Computed values

- BiI₃ (bismuth triiodide), two-dimensional crystal: DFT-HSE06 calculated direct band gap 3.443 eV
- ordered In₀.₂₅Al₀.₅Ga₀.₂₅As₀.₇₅Sb₀.₂₅ (No. 1), P1 ordered phase, 58% dissimilar pairs: DFT-r2SCAN crystallographic density Dx 4.720 g cm⁻³, average nearest-neighbour interatomic distance 2.499 Å, a 7.235 Å, length of lattice vector b 8.340 Å, lattice constant c 8.348 Å
- ordered MoS₀.₅Se₁.₅ (No. 164), P-3m1 ordered phase, 20% dissimilar pairs: HSE06@PBE calculated Eg 0.93 eV
- ordered Sc₀.₅In₀.₂₅Al₀.₂₅N (No. 10), (010)-plane biaxial strain: -3%: DFT-PBE (remark: doubtful) harmonic average of the effective mass of holes over crystal directions 0.676 m₀